Within HSE06, Se on O's site in monoclinic HfO2 (P21/c) (charge +1, spin 1/2, on the O site with 3 Hf at a mean 2.08 Å, about C1 symmetry, nucleus: O with 3 Hf at 2.05 to 2.25 Å, 2.44 Å from the atom with the most spin) (remark: this charge is never the stable one) is found to have a principal ¹⁷O hyperfine value (smallest in size) of -9.11 MHz, a principal ¹⁷O hyperfine value (middle in size) of -9.79 MHz, a principal ¹⁷O hyperfine value (largest in size) of -115 MHz and a core-polarization part of the isotropic ¹⁷O hyperfine coupling of 30.2 MHz.
A C atom occupying an Al lattice site complexed with a Ca atom occupying an Al lattice site in sapphire (aluminum(III) oxide) (charge -1, spin 1/2, about C1 symmetry, nucleus: O with 3 Al at 1.78 to 1.85 Å, 2.48 Å from the atom with the most spin) was studied in HSE06, where its principal ¹⁷O hyperfine value (smallest in size) equals -11.0 MHz, its principal ¹⁷O hyperfine value (middle in size) equals -11.1 MHz, its principal ¹⁷O hyperfine value (largest in size) equals -25.2 MHz and its core-polarization part of the isotropic ¹⁷O hyperfine coupling equals 3.25 MHz.
W on Hf's site next to a vacancy of Zr in HfZrO4 (Pc) (polar orthorhombic phase, Hf and Zr in alternate (001) planes, charge -1, spin 1/2, about C1 symmetry, nucleus: O with 2 Hf at 2.16 to 2.29 Å, 2 Zr at 2.18 to 2.27 Å and 1 O at 2.22 Å, 2.22 Å from the atom with the most spin) was studied in HSE06 (remark: this charge is never the stable one), where its principal ¹⁷O hyperfine value (smallest in size) equals -22.7 MHz, its principal ¹⁷O hyperfine value (middle in size) equals -22.9 MHz, its principal ¹⁷O hyperfine value (largest in size) equals -105 MHz and its core-polarization part of the isotropic ¹⁷O hyperfine coupling equals 23.1 MHz.
Within HSE06, a C atom occupying an O lattice site complexed with a Ti atom occupying a Ga lattice site in beta-gallium sesquioxide (C2/m) (charge 0, spin 1/2, on the Ga site with 6 O at a mean 2.00 Å and the O site with 3 Ga at a mean 1.87 Å, about Cs symmetry, nucleus: O with 3 Ga at 1.84 to 1.96 Å, 3.02 Å from the atom with the most spin) (remark: this charge is never the stable one) is found to have a principal ¹⁷O hyperfine value (smallest in size) of -4.89 MHz, a principal ¹⁷O hyperfine value (middle in size) of -4.93 MHz, a principal ¹⁷O hyperfine value (largest in size) of -16.4 MHz and a core-polarization part of the isotropic ¹⁷O hyperfine coupling of 2.98 MHz.
An Ag atom occupying a Zn lattice site complexed with a Mg atom occupying a Zn lattice site in B4 zinc monoxide (charge 0, spin 1/2, about C1 symmetry, nucleus: O with 3 Zn at 1.94 to 1.99 Å and 1 Ag at 2.08 Å, 2.08 Å from the atom with the most spin) was studied in HSE06, where its principal ¹⁷O hyperfine value (smallest in size) equals 2.27 MHz, its principal ¹⁷O hyperfine value (middle in size) equals 2.42 MHz, its principal ¹⁷O hyperfine value (largest in size) equals -79.6 MHz and its core-polarization part of the isotropic ¹⁷O hyperfine coupling equals 23.3 MHz.
An O atom occupying a N lattice site complexed with a Zn atom occupying an Al lattice site in wurtzite aluminium nitride (charge +1, spin 1/2, about Cs symmetry, nucleus: O with 3 Al at 1.88 to 1.91 Å and 1 Zn at 2.15 Å, part of the defect, 3.34 Å from the atom with the most spin) was studied in HSE06, where its principal ¹⁷O hyperfine value (smallest in size) equals 1.51 MHz, its principal ¹⁷O hyperfine value (middle in size) equals 3.36 MHz, its principal ¹⁷O hyperfine value (largest in size) equals 3.81 MHz and its core-polarization part of the isotropic ¹⁷O hyperfine coupling equals 0.14 MHz.
Within HSE06, Ge on Zr's site next to La on Zr's site in monoclinic ZrO2 (P21/c) (charge 0, spin 1/2, about C1 symmetry, nucleus: O with 3 Zr at 2.05 to 2.17 Å, 2.7 Å from the atom with the most spin) (remark: a lower, rearranged state exists) is found to have a principal ¹⁷O hyperfine value (smallest in size) of 0.13 MHz, a principal ¹⁷O hyperfine value (middle in size) of 0.19 MHz, a principal ¹⁷O hyperfine value (largest in size) of -9.60 MHz and a core-polarization part of the isotropic ¹⁷O hyperfine coupling of 2.54 MHz.
Within HSE06, a Bi atom occupying an Y lattice site in C-type yttrium sesquioxide (charge -3, spin 1/2, on the Y site with 6 O at a mean 2.28 Å, about C1 symmetry, nucleus: O with 3 Y at 2.14 to 2.26 Å, 3.26 Å from the atom with the most spin) (remark: this charge is never the stable one) is found to have a principal ¹⁷O hyperfine value (smallest in size) of -7.40 MHz, a principal ¹⁷O hyperfine value (middle in size) of -7.45 MHz, a principal ¹⁷O hyperfine value (largest in size) of -13.2 MHz and a core-polarization part of the isotropic ¹⁷O hyperfine coupling of 1.38 MHz.
Within HSE06, a F atom occupying an O lattice site complexed with a N atom occupying an O lattice site in hafnon (hafnium(IV) silicate) (charge +1, spin 1/2, about Cs symmetry, nucleus: O with 1 Si at 1.63 Å and 2 Hf at 2.11 to 2.29 Å, 2.76 Å from the atom with the most spin, mean of 2 alike) is found to have a principal ¹⁷O hyperfine value (smallest in size) of -5.79 MHz, a principal ¹⁷O hyperfine value (middle in size) of -5.91 MHz, a principal ¹⁷O hyperfine value (largest in size) of -19.3 MHz and a core-polarization part of the isotropic ¹⁷O hyperfine coupling of 3.38 MHz.
A N atom occupying an O lattice site complexed with an interstitial H atom in rock-salt magnesium monoxide (charge +1, spin 1/2, about Cs symmetry, nucleus: O with 6 Mg at 2.05 to 2.12 Å, 2.99 Å from the atom with the most spin, mean of 2 alike) was studied in HSE06, where its principal ¹⁷O hyperfine value (smallest in size) equals 1.80 MHz, its principal ¹⁷O hyperfine value (middle in size) equals 1.85 MHz, its principal ¹⁷O hyperfine value (largest in size) equals -4.20 MHz and its core-polarization part of the isotropic ¹⁷O hyperfine coupling equals 1.43 MHz.
A S atom occupying an O lattice site complexed with a Sn atom occupying a Si lattice site in α-quartz silicon(IV) oxide (P3221) (charge -1, spin 1/2, about C1 symmetry, nucleus: O with 2 Si at 1.60 to 1.62 Å, 4.34 Å from the atom with the most spin) was studied in HSE06, where its principal ¹⁷O hyperfine value (smallest in size) equals -4.08 MHz, its principal ¹⁷O hyperfine value (middle in size) equals -4.20 MHz, its principal ¹⁷O hyperfine value (largest in size) equals -7.90 MHz and its core-polarization part of the isotropic ¹⁷O hyperfine coupling equals 0.85 MHz.
Within HSE06, a Hf atom occupying a La lattice site complexed with the O vacancy in hexagonal lanthanum sesquioxide (charge -2, spin 3/2, on the O site with 4 La at a mean 2.39 Å, about C3v symmetry, nucleus: O with 4 La at 2.35 to 2.42 Å, 2.39 Å from the atom with the most spin, mean of 6 alike) (remark: the ground state is unsure) is found to have a principal ¹⁷O hyperfine value (smallest in size) of -0.21 MHz, a principal ¹⁷O hyperfine value (middle in size) of 0.60 MHz, a principal ¹⁷O hyperfine value (largest in size) of -1.92 MHz and a core-polarization part of the isotropic ¹⁷O hyperfine coupling of 0.63 MHz.
A N atom occupying an O lattice site complexed with a N atom occupying an O lattice site in rutile tin(IV) oxide (charge +1, spin 1/2, about C1 symmetry, nucleus: O with 3 Sn at 2.06 Å, 3.73 Å from the atom with the most spin) was studied in HSE06 (remark: this charge is never the stable one), where its principal ¹⁷O hyperfine value (smallest in size) equals -4.84 MHz, its principal ¹⁷O hyperfine value (middle in size) equals -4.99 MHz, its principal ¹⁷O hyperfine value (largest in size) equals -13.7 MHz and its core-polarization part of the isotropic ¹⁷O hyperfine coupling equals 2.25 MHz.
Within HSE06, Hg on Ti's site in rutile TiO2 (P42/mnm) (charge -1, spin 1/2, about Ci symmetry, nucleus: O with 3 Ti at 1.93 to 1.99 Å, 4.59 Å from the atom with the most spin, mean of 4 alike) (remark: this charge is never the stable one) is found to have a principal ¹⁷O hyperfine value (smallest in size) of 0.08 MHz, a principal ¹⁷O hyperfine value (middle in size) of 0.19 MHz, a principal ¹⁷O hyperfine value (largest in size) of -6.13 MHz and a core-polarization part of the isotropic ¹⁷O hyperfine coupling of 1.74 MHz.
Within HSE06, a W atom occupying a Ge lattice site in argutite (germanium(IV) oxide) (charge +1, spin 1/2, about D2h symmetry, nucleus: O with 3 Ge at 1.87 to 1.92 Å, 3.46 Å from the atom with the most spin, mean of 4 alike) is found to have a principal ¹⁷O hyperfine value (smallest in size) of -4.58 MHz, a principal ¹⁷O hyperfine value (middle in size) of -5.01 MHz, a principal ¹⁷O hyperfine value (largest in size) of -7.83 MHz and a core-polarization part of the isotropic ¹⁷O hyperfine coupling of 0.69 MHz.
C on O's site next to Sn on In's site in bixbyite In2O3 (Ia-3) (charge 0, spin 1/2, on the In site with 6 O at a mean 2.18 Å, about C1 symmetry, nucleus: O with 4 In at 2.16 to 2.21 Å, 2.91 Å from the atom with the most spin) was studied in HSE06, where its principal ¹⁷O hyperfine value (smallest in size) equals -14.8 MHz, its principal ¹⁷O hyperfine value (middle in size) equals -15.1 MHz, its principal ¹⁷O hyperfine value (largest in size) equals -35.5 MHz and its core-polarization part of the isotropic ¹⁷O hyperfine coupling equals 5.48 MHz.